Simulation summary

(010) orthorhombic Mo₂Re₂H₃ surface (space group Pbam, orthorhombic) by DFT-PBEsol => work function 4.3 eV
Co3Se4 (space group C2/c), (111) surface by DFT-r2SCAN => work function 5.3 eV
(101) orthorhombic YCoSi₂ surface (space group Cmcm, orthorhombic), spin-unpolarized by DFT-r2SCAN => work function 4.3 eV
(121) tetragonal Co₄Pt surface (space group I4/m, tetragonal) by DFT-r2SCAN => work function 5.0 eV
(100) tetragonal CrS₂ surface (space group I4̄2d, tetragonal) by r²SCAN+rVV10 => work function 5.7 eV
(101̄4) rhombohedral AuIrO₂ surface (space group R3̄m, rhombohedral) by DFT-r2SCAN => work function 6.1 eV
(011) orthorhombic AgAsS surface (space group Pnma, orthorhombic) by r²SCAN+rVV10 => work function 5.2 eV
(110) tetragonal W₄Si surface (space group I4/m, tetragonal) by DFT-r2SCAN => work function 4.2 eV
(0001) hexagonal Nb₅Si₃ surface (space group P6₃/mcm, hexagonal) by DFT-r2SCAN => work function 3.6 eV
(011̄5) rhombohedral Ca₂MnAl₃ surface (space group R3̄m, rhombohedral) by DFT-r2SCAN => work function 3.4 eV
FePd (space group P21/m), (100) surface by DFT-r2SCAN => work function 4.4 eV
(101̄) monoclinic ScNb₂O₆ surface (space group P2₁/c, monoclinic) by DFT-r2SCAN => work function 4.4 eV
(151) orthorhombic Fe₄CoB₃ surface (space group Cmcm, orthorhombic) by DFT-r2SCAN => work function 4.8 eV
(210) orthorhombic Fe₂P surface by DFT-r2SCAN => work function 4.6 eV
(101̄0) hexagonal ScCrCAs surface (space group P6₃mc, hexagonal) by DFT-r2SCAN => work function 4.6 eV
(0001) hcp Fe surface (space group P6₃/mmc, hexagonal) by DFT-r2SCAN => work function 5.0 eV; vs observed: Fe (γ): work function = 4.68 eV (polycrystal, high-temperature phase, photoelectric)
(310) cubic V₃Sn surface (space group Pm3̄n, cubic) by DFT-r2SCAN => work function 4.0 eV
(202̄1) hexagonal Zr₃Os₃BeSi₂ surface (space group P6̄2m, hexagonal) by DFT-r2SCAN => work function 4.2 eV
(210) orthorhombic ZrNiSi surface (space group Pnma, orthorhombic), spin-unpolarized by DFT-r2SCAN => work function 4.2 eV
Ti3Mn3Ge2Si (space group P-62m), (10-11) surface by DFT-r2SCAN => work function 3.5 eV
(112̄2) hexagonal Sc₂Ni₃Si surface (space group P6₃/mmc, hexagonal), spin-unpolarized by DFT-r2SCAN => work function 3.9 eV
(111) monoclinic SrSbAs₂ surface (space group C2/m, monoclinic) by r²SCAN+rVV10 => work function 4.6 eV
(201) B20-type MnGe surface by DFT-PBEsol => work function 4.5 eV
(130) orthorhombic Ti₃Nb₂Fe₃Ru₂Sb₅ surface (space group Imm2, orthorhombic) by DFT-PBEsol => work function 3.9 eV
(112̄0) hexagonal HfTi₂ surface (space group P6/mmm, hexagonal) by DFT-r2SCAN => work function 4.2 eV
PbSn2 (space group C2/m), (10-1) surface by DFT-r2SCAN => work function 4.1 eV
FeNi2Ge3 (space group Pnma), (121) surface by DFT-PBEsol => work function 4.6 eV
(110) tetragonal La₂NiN₂ surface (space group I4/mmm, tetragonal), spin-unpolarized by DFT-r2SCAN => work function 2.5 eV
MnCo3 (space group Immm), (011) surface by DFT-r2SCAN => work function 4.2 eV
Zr4IrSi4 (space group C2/m), (114) surface by DFT-r2SCAN => work function 4.2 eV
NbV2Mn6 (space group I4/mmm), (107) surface by DFT-r2SCAN => work function 4.3 eV
Pr3Ni4As4 (space group Immm), (001) surface, no spin by DFT-r2SCAN => work function 2.5 eV